According to r2SCAN+rVV10//rev-vdW-DF2, SiHF₂(a) → SiHF(a) + F(a) on the Si-terminated (111) face of CoSi₂ (remark: not checked against measurements) has a ΔE_rxn (species adsorbed separately) of 0.18 eV.
At the r2SCAN+rVV10 level, the reaction Al-N + H2 → Al-H + H-N of one molecule with one Al-N bond in AlN (amorphous) (at one 2.06 Å bond picked as typical, with the attacked Al bonded to 4 N, and the leaving N to 5 Al at angles of 90°, 96°, 110° and 154° to the bond) (remark: this method missed its lab check on reaction energies; a learned potential made the glass; other bonds change too; the search is unsure in glasses with a metal; the molecule falls apart with no barrier; includes a lasting rearrangement of the glass) shows a reaction energy relative to the gas-phase molecule and the pristine glass (negative = exothermic) of 1.43 eV.